Computed values

crystal; space group; system; theory; remark; formation energy [eV]
hexagonal chromium diboride; P6_3/mmc, hexagonal; neutral Cr_B (site 2 of 3), 48-atom cell, Cr-rich; DFT-PBEsol; -; 5.2
trigonal Au3Ag7Zn; P3, trigonal; neutral Au_i, 33-atom cell, from the pure elements; DFT (LDA); doubtful: it includes the strain energy of another functional's geometry; -1.4
tetragonal Sc2Cu2Bi; P4/mbm, tetragonal; neutral V_Bi, 30-atom cell, from the pure elements; PET-OMat-S (machine-learned potential); doubtful: it relaxed to a cell whose proportions differ from the given one's by over 8%; 1.8
BaYMn4P4; P4/mmm; neutral Mn vacancy, 40-atom cell, from the pure elements; DFT-PBEsol; -; 1.4